Calculated properties

## Sc2SbAsO6 (R3m, no. 160), -1.6% biaxial strain in the (10-10) plane
HSE06 hybrid DFT results
calculated minimum vertical band gap: 5.196 eV
strain energy per atom: 3.170 meV per atom
mean in-plane stress σ_∥ (positive = tensile): -2.176 GPa

## CaCu2SiS4 (I-42m)
DFT-LDA results
calculated minimum vertical band gap: 1.828 eV

## ordered Cd0.4Mg0.6S0.6Se0.4 (R3m, no. 160)
HSE06 hybrid DFT results
calculated minimum vertical band gap: 2.468 eV

## SrLiAs (P-6m2, no. 187)
HSE06 hybrid DFT results
calculated minimum vertical band gap: 1.530 eV

## CuAg2C3N3S3 (Cm)
r2SCAN meta-GGA results
calculated minimum vertical band gap: 2.745 eV

## CuMgP (P63mc, no. 186)
DFT-LDA results
calculated minimum vertical band gap: 0.318 eV

## Cu2InAlOSe3 (P1)
r²SCANh results
calculated minimum vertical band gap: 0.884 eV

## PtHfSi (F-43m, no. 216), at 2.5 GPa
HSE06 hybrid DFT results
calculated minimum vertical band gap: 2.745 eV